First-principles data

InGaScAlO6 in R3 by optB88-vdW (remark: doubtful: it includes the strain energy of another functional's geometry) → energy of mixing ΔE_mix (reference states: InGaAl2O6 and InGaSc2O6, both in space group R3) 19.36 meV/atom